Computed values

When CO2 (cubic, Pa-3) at ambient pressure is measured, the density is 1.56 g/cm³ (194 K). When CO2-III (#64) (under an applied pressure of 4 GPa) is calculated with HSE06+D3, the lattice parameter a is 5.047 Å, the b is 4.548 Å, the c is 6.192 Å, the mass density is 2.057 g/cm3, the average nearest-neighbour interatomic distance is 1.160 Å and the min. C–1NN distance is 1.160 Å.
We ran r²SCAN+SOC on tetragonal RhNiCu3Al5 (#99) and found that its N(E) within ~0.2 eV of EF is 0.297 states/eV per atom.
We ran DFT (PBEsol) on V3AlN2 (P63/mmc) and found that its mean atomic volume is 10.5 A^3/atom.
We ran r2SCAN meta-GGA on monoclinic CaFeOTe (#11) and found that its mean atomic volume is 20.5 A^3/atom.
When TiZrAl4 (F-43m) is calculated with MGGAC, the reflectance at 589 nm is 55.30 %, the refractive index at 589 nm is 3.756, the extinction coefficient at 589 nm is 3.315, the refractive index at 193 nm is 1.450 and the extinction coefficient at 193 nm is 2.993.
We ran HSE06 hybrid DFT on orthorhombic Y2OsNiGe4 (#38) and found that its N(E) within ~0.2 eV of EF is 0.389 states/eV per atom, its Voigt–Reuss–Hill shear modulus is 20.25 GPa, its polycrystalline Young's modulus (Hill) is 57.22 GPa, its νH is 0.413, its longitudinal acoustic velocity (polycrystalline average) is 4.111 km s⁻¹ and its transverse elastic wave velocity in the polycrystal is 1.585 km s⁻¹.
When Hf3GeO8 (Cmmm) is calculated with SevenNet-0 (machine-learned potential), the ΔHf is -2.87 eV/atom.
We ran MS0 on orthorhombic NbAu5 (#65) (+2% biaxial (001) strain at constant perpendicular cell length) and found that its N(E) within ~0.2 eV of EF is 0.761 states/eV per atom, its E_strained − E_unstrained is 14.55 meV per atom and its avg. in-plane stress (+ = tension) is 6.620 GPa.
We ran vdW-DF-cx on monoclinic NbCdI4 (#12) and found that its mean atomic volume is 32.9 A^3/atom.
When tetragonal Pb2Cd3SeTe4 (#107) is calculated with MACE-MPA-0 (machine-learned potential), the lowest ω_opt(Γ) (< 0 if imaginary) is -69.48 cm^-1.
We ran DFT-LDA on tetragonal RbLiZnTe2 (#119) (fixed KLiZnTe2 cell) and found that its B0 is 36 GPa.
When IrCo2Ni (I4/mmm) is calculated with vdW-DF-C09, the calculated Eg is 0.00 eV.
We ran DFT (PBEsol) on monoclinic In5Ga3N8 (#12) (remark: doubtful: two programs disagree under PBEsol) and found that its ΔHf is 0.10 eV/atom.
We ran r2SCAN meta-GGA on rhombohedral Mg2CoZn3 (#166) (shear strain of +3.6% between the [11-20] and [1-100] directions) and found that its N(E) within ~0.2 eV of EF is 0.484 states/eV per atom, its E_strained − E_unstrained is 3.502 meV per atom and its shear component of the stress tensor is 2.065 GPa.
We ran DFT-LDA on tetragonal CrPt4Au3 (#139) and found that its N(E) within ~0.2 eV of EF is 0.819 states/eV per atom, its spin polarization ratio near the Fermi energy is 27.83 % and its maximum local spin moment is 2.490 Bohr magnetons.
When Cr6SnPb (Pm-3) is calculated with v2-sregTM, the N(E) within ~0.2 eV of EF is 1.014 states/eV per atom.
We ran HSE06 hybrid DFT on hexagonal FeO (#194) (all spins aligned parallel) (remark: doubtful: the run may have ended in a false, metastable or unconverged electronic or spin state) and found that its calculated Eg is 0.00 eV.
When orthorhombic BeHg3Se2Te2 (#25) is calculated with PET-MAD-S 1.6 (machine-learned potential), the lowest ω_opt(Γ) (< 0 if imaginary) is 16.58 cm^-1.
We ran DFT-LDA on monoclinic C3H9ClSn (#11) (remark: doubtful: it includes the strain energy of another functional's geometry) and found that its ΔHf is -0.33 eV/atom.
We ran DFT (PBEsol) on monoclinic Mg3Sc2Co2 (#12) (-0.8% strain applied along the [001] axis) and found that its mean atomic volume is 18.0 A^3/atom.
We ran PET-OMat-S (machine-learned potential) on rhombohedral Ru3Co2Si5 (#166) and found that its ΔHf is -0.45 eV/atom.
When hexagonal RbYbSe2 (#194) is calculated with ωB97X, the mean atomic volume is 30.0 A^3/atom.
We ran r2SCAN meta-GGA on monoclinic V2Ni7 (#12) and found that its mean atomic volume is 11.1 A^3/atom.
When rhombohedral La8P3NS3 (#166) (biaxially strained by +1% in the (10-10) plane) is calculated with DFT (PBEsol), the N(E) within ~0.4 eV of EF is 0.606 states/eV per atom, the E_strained − E_unstrained is 1.905 meV per atom and the avg. in-plane stress (+ = tension) is 1.158 GPa.